(001) MnSn4 surface in I4/mmm, No. 139; RPBE; H adsorption energy (RPBE) 0.36 eV; adsorption energy of OH calculated with the RPBE functional 0.32 eV; E_ads(H) − E_ads(OH) (RPBE) 0.04 eV
BMoNb in Cmcm, No. 63; RPBE; H adsorption energy (RPBE) -0.84 eV
(11-20) Co3Mn4 surface in R-3, No. 148; RPBE; H adsorption energy (RPBE) -0.67 eV; adsorption energy of OH calculated with the RPBE functional -0.96 eV; E_ads(H) − E_ads(OH) (RPBE) 0.29 eV
CoNi3Si4 in Pm, (011) surface; RPBE; H adsorption energy (RPBE) -0.51 eV
Sr2Pt4SiAs2 in I-4m2, (001) surface; RPBE; H adsorption energy (RPBE) -0.08 eV; adsorption energy of CO calculated with the RPBE functional -0.843 eV; E_ads(H) − E_ads(CO) (RPBE) 0.77 eV
LaMo5O8 in P21/c, (011) surface; RPBE; H adsorption energy (RPBE) -0.48 eV
(001) As2MgPd7 surface in I4/mmm, No. 139; RPBE; H adsorption energy (RPBE) -0.28 eV; S adsorption energy (RPBE) -0.683 eV; difference in energy of adsorption (H minus S) at the GGA-RPBE level 0.40 eV
(110) chalcopyrite As2MgSn surface; RPBE; H adsorption energy (RPBE) 0.02 eV
Rh3Sn in P63/mmc, (10-10) surface; RPBE; H adsorption energy (RPBE) -0.49 eV; adsorption energy of OH calculated with the RPBE functional 0.63 eV; E_ads(H) − E_ads(OH) (RPBE) -1.12 eV
Tl7Bi in I4/mmm; RPBE (remark: relaxed again to a c axis 11% longer than its try's); H adsorption energy (RPBE) 0.66 eV
chalcopyrite magnesium germanium diarsenide; RPBE (remark: −0.10 eV on another face); H adsorption energy (RPBE) 0.16 eV
(001) MoTaTi surface in I4mm, No. 107, slab: large; RPBE; H adsorption energy (RPBE) -0.594 eV
Zn3SeS2 in Cc, (010) surface; RPBE; H adsorption energy (RPBE) 1.65 eV
(111) Cu2Li surface in Fd-3m, No. 227; RPBE (remark: relaxed again to a volume 8% larger than its try's); H adsorption energy (RPBE) -0.10 eV; adsorption energy of OH calculated with the RPBE functional -0.81 eV; E_ads(H) − E_ads(OH) (RPBE) 0.71 eV
(20-1) CuTe3ZnZr surface in C2/m, No. 12; RPBE; H adsorption energy (RPBE) 0.00 eV; adsorption energy of CO calculated with the RPBE functional -0.76 eV; E_ads(H) − E_ads(CO) (RPBE) 0.76 eV
(010) Ga2NiY surface in Cmcm, No. 63, slab: large; RPBE; H adsorption energy (RPBE) -0.28 eV; N adsorption energy (RPBE) -0.60 eV; difference in energy of adsorption (H minus N) at the GGA-RPBE level 0.32 eV